YNi4B (P6/mmm, No. 191) was studied in r2SCAN, where its shear modulus equals 84 GPa and its Young's modulus equals 216 GPa.
Within r2SCAN, Hf3Co34Ga33 (P4/m, No. 83) is found to have a volume per atom of 12.1 Å3/atom.
Within r2SCAN, Mg8TiHg7 (R3m) is found to have a volume per atom of 20.3 Å3/atom.
Within r2SCAN, the (021) surface of MoNiPd (Pmmn, No. 59) (without spin polarization) is found to have a surface energy σ of 2.34 J/m^2.